Within rev-vdW-DF2, the reaction Mo(CH2CHCH2)Cp(CO)2* → Mo(CH2CHCH2)Cp(CO)* + CO* on Mo(110) precovered with 4.6 H per nm² (slab area 1.75 × 10⁻¹⁴ cm² per cell) (remark: this method missed its lab check on clean surfaces' barriers; a bond is so stretched that an adsorbate may be little more than its pieces; an adsorbed state may be short-lived) is found to have an intrinsic activation energy of the surface step, from the adsorbed reactant of 0.35 eV.
the reaction RuCp(CO)* → Ru(Cp)* + CO* on Ru(0001) was studied in RPBE//rev-vdW-DF2, where its intrinsic activation energy of the surface step, from the adsorbed reactant equals 0.13 eV.